Simulation summary

r2SCAN meta-GGA gives rhenium at the calcium position in CaF2 (calcium fluoride) in #225 a distance from the Re atom to its nearest neighbour, F (charge +1) of 2.17 Å, a displacement of the Re atom from the lattice site (charge +1) of 0.00 Å, a distance from the Re atom to its nearest neighbour, F (charge 0) of 2.00 Å, a displacement of the Re atom from the lattice site (charge 0) of 1.03 Å, a distance from the Re atom to its nearest neighbour, F (charge -1) of 2.06 Å and a displacement of the Re atom from the lattice site (charge -1) of 1.24 Å.